Simulation summary

Ga4SnSb2Te [I-42m], P atom occupying a Te lattice site (PTe), substituted fraction x = 1/4 | DFT (PBEsol) | substitution energy: 0.23 eV
Ti2Ru [I4/mmm], Ta atom occupying a Ti lattice site (TaTi), substituted fraction x = 1/18 | DFT-LDA (remark: doubtful: it includes the strain energy of another functional's geometry) | substitution energy: 0.14 eV
Zr2TiGeO8 [C222], Nb atom occupying a Ti lattice site (NbTi), substituted fraction x = 1/4 | HSE06 hybrid DFT (remark: doubtful: the result may owe much to the strain of another method's geometry) | calculated maximum gap around the Fermi energy: 3.642 eV | calculated HOMO-LUMO gap: 0.316 eV
AuCu2GaTe4 [I-42m] | r2SCAN+SOC | DOS within ~0.4 eV of E_F: 0.514 states/eV per atom